First-principles data

Q: What does PBEsol ΔSCF on r²SCAN+rVV10 geometries give for an N atom (bonded to H, C and Si) of intact adsorbed SiH2(NHtBu)2 on amorphous InGaZnO₄ with 6.9 OH groups/nm² (adsorbed at a surface density of 0.43 × 10¹⁴ per cm²) (remark: its lab check passed, but had no case like this; one small patch, and a learned potential made the glass; the surface is metastable, as it has a lower form; a bond of the surface opens)?
A: The core-level N 1s binding energy (from the vacuum level of the adsorbate-free surface, calibrated to one measured line) is 402.57 eV.

Task: estimate the rev-vdW-DF2 result for the band of the bend of OH bonded to two Al (the highest in wavenumber of 3 such; one mode per cell) at the reacting site before the step O-SiMe3* + Al2Me6 → O-Al2Me5* + SiMe4 (earlier: SiMe3(NMe2) binds at O-H and loses NMe2 as HNMe2) on surface-hydroxylated α-Al₂O₃(0001) with bridge-bonded OH at an areal density of 15.3 nm⁻² (cell area 1.4 nm²) (remark: such values missed their lab check in r2SCAN+rVV10).
Answer: harmonic wavenumber 946 cm-1

Task: estimate the rev-vdW-DF2 result for Pt(CH3)3Cp adsorbed on Si-terminated PtSi(011) (axes b < a < c) precovered with 5.7 I per nm² (1.58 nm² cell) (remark: this method missed its lab check on clean surfaces).
Answer: formation energy (against Pt(CH3)3Cp(g)) -0.43 eV

Q: What does DFT (r2SCAN) give for ZnSe (F-43m) with Al on 3.12% of the Zn sites (6.9×10²⁰ cm⁻³) (periodic array of neutral dopants, at the undoped r2SCAN lattice, no spin-orbit coupling) (remark: not checked against measurements)?
A: The dopant scattering potential for electrons (rms matrix element times cell volume, between states 0.55 Å⁻¹ apart and 1.38 eV from the band edge) is 29 eV Å³.

Q: What does TASK give for an O vacancy with added 2 H near the interface of SiO2 on Si(001) (model 3) (z = 5.6 Å into amorphous SiO₂, with z = 0 at interface 1) (remark: one site in one model; a metastable level in HSE06; the passivant doesn't stay bonded at the defect; includes a wider rearrangement of the stack; its rebonding leaves an atom further out short of a bond; the defect moves or rebonds away from this site; the same calculation in HSE06 missed its lab check)?
A: The transition level above valence band of Si (+4/+3) is 0.29 eV.

Task: estimate the DFT (r2SCAN) result for a Zn atom (bonded to 4 O; 2.64 Å from the defect) at interstitial H (charge -1; as a hydroxyl; nearest metals In at 2.6 Å, Zn at 2.6 Å, In at 2.7 Å, Ga at 2.8 Å and Ga at 3.0 Å) in amorphous In-Ga-Zn-O (In:Ga:Zn = 3:2:1) (remark: such values missed their lab check; a learned potential made the glass; it may ionize in a larger cell; metals trap two of the electrons, and in HSE06 such forms are almost never as stable as charge +1).
Answer: quadrupole coupling C_Q of ⁶⁷Zn 28.1 MHz and field-gradient asymmetry η 0.58

Q: What does PBEsol on r²SCAN geometries give for the recoil ejection of HfF from the surface of rearranged form of bare monoclinic HfO2(001), then modified (O replaced by 2 F: 0.9 per nm²) (kick along the outward normal to the group HfF as a whole with ligands that it shared with its neighbours, which has 6 Hf-O and 1 F-Hf bonds to the surface and whose Hf lies 1.42 Å below the highest atom, 1.06 nm² cell at 0 K) (remark: not checked against measurements)?
A: The frozen-atom removal energy (to take neutral HfF far away with every atom frozen) is 23.06 eV.

Q: What does DFT (r2SCAN) give for the F-43m AlSb host with zinc incorporated at 3.12% of the aluminum lattice positions (5.4×10²⁰ cm⁻³) (periodically arranged neutral impurities, cell dimensions from r2SCAN+rVV10 for the undoped crystal, no spin-orbit interaction) (remark: the same calculation in HSE06 missed its lab check)?
A: The optical effective mass (undoped host with as many holes in rigid bands) is 0.417 m_e and the unscreened plasma energy (undoped host with as many holes in rigid bands) is 1.33 eV.